Simulation summary

formula, space group, method, remark, formation energy [eV/atom]
NiRhAl2, Fm-3m, rSCAN, -, -0.9
intermetallic Zr3RhPd2Al3, "P-62m, #189", PBEsol, -, -0.8
CsKRb2Mg4As4, "I4mm, #107", PET-OMat-S (machine-learned potential), -, -0.7
intermetallic YZrAl4, "F-43m, #216", HSE06, -, -0.6
CdBe4S2Se3, "Imm2, #44", r2SCAN+D4, doubtful: it includes the strain energy of another functional's geometry, -1.0
Ba5MgS6 (barium magnesium sulfide), "C2/m, #12", r2SCAN, -, -2.2
TiMo2, Cmme, HSE06, doubtful: it includes the strain energy of another functional's geometry, 0.0
Mg3Sc2O6 (magnesium scandium oxide), "R3m, #160", r2SCAN+D3(BJ)-ATM, doubtful: it includes the strain energy of another functional's geometry, -3.3
Hg2Cu3S3Te2, "R3m, #160", r2SCAN+D3(BJ)-ATM, -, -0.2
intermetallic SrYAl4, "I-4m2, #119", r2SCAN+SOC, -, -0.3
V2CuCS2, "P3m1, #156", TPSS, -, -0.6
Cu2PbGe3As6, "P1, #1", r2SCAN, -, 0.0
In3Ga2As2P3, "R3m, #160", optB86b-vdW, doubtful: it includes the strain energy of another functional's geometry, -0.2
Na2WOCl5, "I4mm, #107", BLYP, doubtful: it includes the strain energy of another functional's geometry, -1.6
SrLuZn2Ga2, P-3m1, r2SCAN, -, -0.5
Y2InCu3O6 (yttrium indium copper oxide), "C2/m, #12", PBEsol, -, -2.0
In3AuP4, I-42m, PBEsol, -, 0.0
intermetallic SrMgZn, "P4/nmm, #129", PET-OMat-S (machine-learned potential), -, -0.2
intermetallic Zr3PtPd2Al3, "P-62m, #189", PBEsol, -, -0.9
InGa3S4Te2, "Cm, #8", LDA, doubtful: it includes the strain energy of another functional's geometry, -0.6
BaLaAu2Sn2, P-3m1, HSE06, doubtful: it includes the strain energy of another functional's geometry, -0.8
SrLa2AlC (strontium lanthanum aluminum carbide), "P4/mmm, #123", OFR2, -, -0.1
K4OBrI, I4mm, r2SCAN, -, -1.6
intermetallic Ti5Pd, "P4/mmm, #123", HSE06, -, -0.2